Computed values

formula & symmetry & case & theory & result \\
\hline
tetragonal CuNaSe & P4/nmm & (110) plane strained biaxially by +2.4%, remaining dimensions unchanged & PET-MAD-S 1.6+D3(BJ) (machine-learned potential) & strain energy 6.588 meV atom⁻¹; direction-averaged in-plane stress σip (positive for tension) 2.260 GPa \\
AgNi2Sn & Pmm2 & - & MACE-MPA-0 (machine-learned potential) & Hill shear modulus 32.72 GPa; Young's modulus (Voigt–Reuss–Hill average) 89.88 GPa; Poisson's ratio (Voigt–Reuss–Hill average) 0.373; speed of sound (longitudinal, polycrystalline) 4.119 km s⁻¹; polycrystalline shear wave velocity 1.852 km s⁻¹; θD from the mean sound velocity 252.4 K \\